Within r2SCAN + transition-state theory, H interstitial in amorphous Ga-Zn-O (Ga:Zn = 1:1) (N = 162 atoms, sample 4) (remark: a learned potential made the glass; the activation energy is too high, to judge by measurements) is found to have a log10 of the defect's diffusivity in cm²/s (at 100 °C, Fermi level at the conduction band minimum, with trapping at charge -1) of -16.9, a log10 of the defect's diffusivity in cm²/s (at 200 °C, Fermi level at the conduction band minimum, with trapping at charge -1) of -13.7, a log10 of the defect's diffusivity in cm²/s (at 300 °C, Fermi level at the conduction band minimum, with trapping at charge -1) of -11.6 and a log10 of the defect's diffusivity in cm²/s (at 400 °C, Fermi level at the conduction band minimum, with trapping at charge -1) of -10.1.
Within r2SCAN + transition-state theory, interstitial H in amorphous In-Ga oxide (In:Ga = 1:1) (180-atom sample no. 6) (remark: a learned potential made the glass; the activation energy is too high, to judge by measurements) is found to have a log10 of the defect's diffusivity in cm²/s (charge +1, at 100 °C) of -19.8, a log10 of the defect's diffusivity in cm²/s (charge +1, at 200 °C) of -15.8, a log10 of the defect's diffusivity in cm²/s (charge +1, at 300 °C) of -13.2 and a log10 of the defect's diffusivity in cm²/s (charge +1, at 400 °C) of -11.4.
V_O in a-In-Ga-Zn-O (In:Ga:Zn = 1:3:2) (N = 168 atoms, sample 2) was studied in HSE06 + transition-state theory with r2SCAN prefactors (remark: a learned potential made the glass; not checked against measurements), where its log10 of the defect's diffusivity in cm²/s (charge +2, at 100 °C) equals -27.3, its log10 of the defect's diffusivity in cm²/s (charge +2, at 200 °C) equals -21.7, its log10 of the defect's diffusivity in cm²/s (charge +2, at 300 °C) equals -18.0 and its log10 of the defect's diffusivity in cm²/s (charge +2, at 400 °C) equals -15.5.
V_O in a-In-Ga-Zn-O (In:Ga:Zn = 2:3:1) (N = 174 atoms, sample 3) was studied in HISS + transition-state theory with r2SCAN prefactors (remark: a learned potential made the glass; not checked against measurements), where its log10 of the defect's diffusivity in cm²/s (charge +2, at 100 °C) equals -22.4, its log10 of the defect's diffusivity in cm²/s (charge +2, at 200 °C) equals -18.0, its log10 of the defect's diffusivity in cm²/s (charge +2, at 300 °C) equals -15.2 and its log10 of the defect's diffusivity in cm²/s (charge +2, at 400 °C) equals -13.2.
Within r2SCAN + transition-state theory, interstitial hydrogen in low-density amorphous InGaZnO$_4$ (5.53 g/cm³) (N = 168 atoms, sample 1) (remark: a learned potential made the glass; the activation energy is too high, to judge by measurements) is found to have a log10 of the defect's diffusivity in cm²/s (at 100 °C, Fermi level at the conduction band minimum, with trapping at charge -1) of -16.5, a log10 of the defect's diffusivity in cm²/s (at 200 °C, Fermi level at the conduction band minimum, with trapping at charge -1) of -13.3, a log10 of the defect's diffusivity in cm²/s (at 300 °C, Fermi level at the conduction band minimum, with trapping at charge -1) of -11.2 and a log10 of the defect's diffusivity in cm²/s (at 400 °C, Fermi level at the conduction band minimum, with trapping at charge -1) of -9.8.
missing oxygen atom in amorphous In-Zn oxide with an In-to-Zn atomic ratio of 1:1 (N = 162 atoms, sample 4) was studied in HSE06 + transition-state theory with r2SCAN prefactors (remark: a learned potential made the glass; not checked against measurements; the highest saddle's energy is only estimated), where its log10 of the defect's diffusivity in cm²/s (at 400 °C, Fermi level at the conduction band minimum, with trapping at charge 0) equals -12.2.
Within DD-PBE0 + transition-state theory with r2SCAN prefactors, missing oxygen atom in amorphous In-Zn oxide with an In-to-Zn atomic ratio of 1:2 (N = 156 atoms, sample 1) (remark: a learned potential made the glass; not checked against measurements) is found to have a log10 of the defect's diffusivity in cm²/s (charge +2, at 100 °C) of -19.7, a log10 of the defect's diffusivity in cm²/s (charge +2, at 200 °C) of -15.8, a log10 of the defect's diffusivity in cm²/s (charge +2, at 300 °C) of -13.2 and a log10 of the defect's diffusivity in cm²/s (charge +2, at 400 °C) of -11.4.
Within HSE06 (relaxed in HSE06) + transition-state theory with r2SCAN prefactors, interstitial H in amorphous In-Ga-Zn oxide (In:Ga:Zn = 1:3:6) (154-atom sample no. 7) (remark: a learned potential made the glass; the activation energy is too high, to judge by measurements) is found to have a log10 of the defect's diffusivity in cm²/s (charge +1, at 100 °C) of -16.7, a log10 of the defect's diffusivity in cm²/s (charge +1, at 200 °C) of -13.5, a log10 of the defect's diffusivity in cm²/s (charge +1, at 300 °C) of -11.3 and a log10 of the defect's diffusivity in cm²/s (charge +1, at 400 °C) of -9.8.
Within HISS + transition-state theory with r2SCAN prefactors, H interstitial in amorphous In-Ga-O (In:Ga = 1:5) (N = 180 atoms, sample 7) (remark: a learned potential made the glass; the activation energy is too high, to judge by measurements) is found to have a log10 of the defect's diffusivity in cm²/s (at 100 °C, Fermi level at the conduction band minimum, with trapping at charge -1) of -21.3, a log10 of the defect's diffusivity in cm²/s (at 200 °C, Fermi level at the conduction band minimum, with trapping at charge -1) of -16.9, a log10 of the defect's diffusivity in cm²/s (at 300 °C, Fermi level at the conduction band minimum, with trapping at charge -1) of -14.1 and a log10 of the defect's diffusivity in cm²/s (at 400 °C, Fermi level at the conduction band minimum, with trapping at charge -1) of -12.1.
H interstitial in amorphous Ga-Zn-O (Ga:Zn = 1:5) (sample average) was studied in DD-PBE0 + transition-state theory with r2SCAN prefactors (remark: a learned potential made the glass; the activation energy is too high, to judge by measurements), where its log10 of the defect's diffusivity in cm²/s (charge +1, at 100 °C) equals -18.3, its log10 of the defect's diffusivity in cm²/s (charge +1, at 200 °C) equals -14.6, its log10 of the defect's diffusivity in cm²/s (charge +1, at 300 °C) equals -12.3 and its log10 of the defect's diffusivity in cm²/s (charge +1, at 400 °C) equals -10.6.
Within HSE06 (relaxed in HSE06) + transition-state theory with r2SCAN prefactors, H interstitial in amorphous Ga-Zn-O (Ga:Zn = 5:1) (N = 174 atoms, sample 2) (remark: a learned potential made the glass; the activation energy is too high, to judge by measurements) is found to have a log10 of the defect's diffusivity in cm²/s (at 100 °C, Fermi level at the conduction band minimum, with trapping at charge -1) of -16.3, a log10 of the defect's diffusivity in cm²/s (at 200 °C, Fermi level at the conduction band minimum, with trapping at charge -1) of -13.2, a log10 of the defect's diffusivity in cm²/s (at 300 °C, Fermi level at the conduction band minimum, with trapping at charge -1) of -11.3 and a log10 of the defect's diffusivity in cm²/s (at 400 °C, Fermi level at the conduction band minimum, with trapping at charge -1) of -9.9.
H interstitial in amorphous In-Ga-Zn-O (In:Ga:Zn = 1:1:4) (N = 156 atoms, sample 3) was studied in HSE06 (relaxed in HSE06) + transition-state theory with r2SCAN prefactors (remark: a learned potential made the glass; the activation energy is too high, to judge by measurements), where its log10 of the defect's diffusivity in cm²/s (charge +1, at 100 °C) equals -16.2, its log10 of the defect's diffusivity in cm²/s (charge +1, at 200 °C) equals -13.2, its log10 of the defect's diffusivity in cm²/s (charge +1, at 300 °C) equals -11.2 and its log10 of the defect's diffusivity in cm²/s (charge +1, at 400 °C) equals -9.8.